According to r2SCAN, SnAlV$_6$ (space group Pm$\bar{3}$) has a shear modulus G of 67.2 GPa, a modulus of elasticity of 170 GPa, a ν of 0.27, a mass per unit volume of 6.22 g/cc, a modulus of hydrostatic compression of 121 GPa and an elastic anisotropy (universal index) of 0.08.
At the r2SCAN level, URhS$_3$ (space group Pnma) shows a shear modulus G of 44.1 GPa, a modulus of elasticity of 116 GPa, a ν of 0.31, a mass per unit volume of 7.77 g/cc, a modulus of hydrostatic compression of 102 GPa and an elastic anisotropy (universal index) of 0.33.
According to r2SCAN+rVV10, BaSrTe2 (space group R-3m) has a shear modulus G of 20.6 GPa, a modulus of elasticity of 51.5 GPa, a ν of 0.25, a mass per unit volume of 4.98 g/cc, a modulus of hydrostatic compression of 34.4 GPa and an elastic anisotropy (universal index) of 1.3.
According to r2SCAN+U, CrSmO$_4$ (space group I4$_1$22) has a shear modulus G of 45.0 GPa, a modulus of elasticity of 121 GPa, a ν of 0.35, a mass per unit volume of 5.31 g/cc, a modulus of hydrostatic compression of 130 GPa and an elastic anisotropy (universal index) of 3.6.
According to r2SCAN, Pd$_4$MnMo (space group P4/mmm) has a shear modulus G of 78.8 GPa, a modulus of elasticity of 207 GPa, a ν of 0.31, a mass per unit volume of 10.8 g/cc, a modulus of hydrostatic compression of 185 GPa and an elastic anisotropy (universal index) of 0.72.
According to r2SCAN+rVV10, C13H23N3O3 (space group P1) has a shear modulus G of 4.9 GPa, a modulus of elasticity of 13.1 GPa, a ν of 0.33, a mass per unit volume of 1.30 g/cc, a modulus of hydrostatic compression of 12.8 GPa and an elastic anisotropy (universal index) of 1.6.
According to r2SCAN+rVV10, Bi4SeS2 (space group R-3m) has a shear modulus G of 17.7 GPa, a modulus of elasticity of 46.0 GPa, a ν of 0.30, a mass per unit volume of 7.97 g/cc, a modulus of hydrostatic compression of 34.6 GPa and an elastic anisotropy (universal index) of 2.9.
At the r2SCAN level, Sn$_3$Zr$_{10}$Sb$_3$ (space group P$\bar{6}$2m) shows a shear modulus G of 31.8 GPa, a modulus of elasticity of 86.8 GPa, a ν of 0.37, a mass per unit volume of 7.49 g/cc, a modulus of hydrostatic compression of 108 GPa and an elastic anisotropy (universal index) of 1.8.
At the r2SCAN+U level, orthorhombic Fe1 Nd3 O6 (space group #36) shows a shear modulus G of 55.1 GPa, a modulus of elasticity of 146 GPa, a ν of 0.32, a mass per unit volume of 6.46 g/cc, a modulus of hydrostatic compression of 135 GPa and an elastic anisotropy (universal index) of 0.29.
According to r2SCAN, Zn$_2$Ba$_2$B$_6$O$_{13}$ (space group P$\bar{1}$) has a shear modulus G of 28.8 GPa, a modulus of elasticity of 75.0 GPa, a ν of 0.30, a mass per unit volume of 4.01 g/cc, a modulus of hydrostatic compression of 55.2 GPa and an elastic anisotropy (universal index) of 3.6.
At the r2SCAN+rVV10 level, PtRhSr$_6$ (space group Amm2) shows a shear modulus G of 12.0 GPa, a modulus of elasticity of 30.4 GPa, a ν of 0.27, a mass per unit volume of 4.62 g/cc, a modulus of hydrostatic compression of 20.7 GPa and an elastic anisotropy (universal index) of 0.42.
According to r2SCAN, Al$_{15}$HfTb$_4$ (space group R$\bar{3}$m) has a shear modulus G of 67.2 GPa, a modulus of elasticity of 160 GPa, a ν of 0.19, a mass per unit volume of 5.42 g/cc, a modulus of hydrostatic compression of 86.5 GPa and an elastic anisotropy (universal index) of 0.08.